DFT results

PET-MAD-S 1.6 (machine-learned potential) gives Ag$_{3}$In$_{2}$Sn$_{2}$ (space group C2/m) a shear modulus (VRH average) of 11.51 GPa, a Hill-averaged Young's modulus of 32.36 GPa, a ν (Hill average) of 0.406, a longitudinal acoustic velocity (polycrystalline average) of 2.987 km s⁻¹, a transverse acoustic velocity v$_{T}$ in polycrystalline form of 1.190 km s⁻¹ and a Debye temperature from elastic wave velocities of 141.0 K.

DFT-r2SCAN predicts that a neutral Pd-on-Zr antisite defect (Pd$_{Zr}$) in PdSbZr (space group Pnma) (24-atom host supercell) has a density of states N(E) averaged over approximately E$_{F}$ ± 0.4 eV of 0.435 states/eV per atom.

evGW0@r2SCAN gives As$_{3}$MgP (space group Pc) a calculated E$_{g}$ of 0.80 eV.

rVV10 gives In incorporated on the Pb sublattice (In$_{Pb}$) in BaC$_{2}$F$_{2}$O$_{6}$Pb$_{2}$ (space group R$\bar{3}$m) (1 out of 8) an energy of substitution of 1.16 eV.